Computed values

formula; symmetry; expt.; method; centre of the most intense infrared absorption band [cm^-1]; band strength A of the most intense IR absorption [km/mol]; sum of infrared (IR) band intensities [km/mol]; ωLO,max [cm^-1]
KMgPO4·6H2O; Pmn21; -; r2SCAN+rVV10 and r2SCAN; 3176; 4805; 34138; 3527
9R-barium ruthenium trioxide; -; -; PBEsol+U; 537; 2900; 11749; 726
CrSbO4 (chromium antimonate); Cmmm, #65; -; r2SCAN+U and HSE06; 503; 1801; 4887; 816
Na2ZnSiO4; Pc; -; DFT-r2SCAN; 885; 750; 3798; 988
Ga4SnSe7; Pc, #7; -; r2SCAN+rVV10 and r2SCAN; 227; 276; 2265; 296
LaHfTaO6; P-31c, #163; -; DFT-r2SCAN; 395; 3414; 10394; 687
Na4WO5; P-1, #2; -; DFT-r2SCAN; 562; 954; 5672; 796
Ca5SnTe6; C2/m, #12; -; r2SCAN+rVV10 and r2SCAN; 161; 820; 3520; 221
Sr3CaSn4O12; Pm, #6; -; DFT-r2SCAN; 618; 1710; 14752; 745
In2Te2S; I41md, #109; -; r2SCAN+rVV10 and r2SCAN; 336; 424; 922; 350
rock salt rubidium bromide; -; zone-centre LO phonon = 127 cm⁻¹ (infrared reflectivity oscillator fit); r2SCAN+rVV10 and r2SCAN; 96; 90.9; 90.9; 130
K2Na(NH2)3; P42/m, #84; -; DFT-r2SCAN; 146; 310; 2195; 3453
Na3SbS4 (sodium tetrathioantimonate); I-43m, #217; -; DFT-r2SCAN; 184; 1014; 1890; 398
Ba2HfO2S2; I4/mmm; -; DFT-r2SCAN; 143; 2571; 5894; 453
V2O5 (divanadium pentoxide); Cc, #9; -; DFT-r2SCAN; 729; 2328; 15052; 1082
CaSi7N10; Pc; -; DFT-r2SCAN; 945; 2963; 22281; 1208
rock salt calcium polonide; -; -; r2SCAN+rVV10 and r2SCAN; 149; 490; 490; 199
Cu2GaBS4; I-4; -; DFT-r2SCAN; 599; 1026; 2331; 622
PtIn8O8; Fm-3m; -; DFT-r2SCAN; 346; 12467; 13385; 570
wurtzite-stannite Cu2ZnGeS4; Pmn21; -; DFT-r2SCAN; 359; 236; 1551; 397
Ca2BiF; P21/c, #14; -; r2SCAN+rVV10 and r2SCAN; 281; 256; 1525; 370
Er3GaS6; Cmc21, #36; -; DFT-r2SCAN; 210; 774; 4067; 387
Sr2HoRuO6; P21/c, #14; -; r2SCAN and HSE06; 526; 2159; 12350; 734
Sr2GeO4 (strontium orthogermanate); P21/c, #14; -; DFT-r2SCAN; 709; 476; 3784; 841